Formula	Symmetry	System	Method	Remark	E − E(Cmm2, form 1) [meV per atom]
ordered W0.5Mo0.5O3	Cmm2	relaxed from Cmm2 form 2	r2SCAN meta-GGA	doubtful: a label or description may not fit the structure that was computed	0.000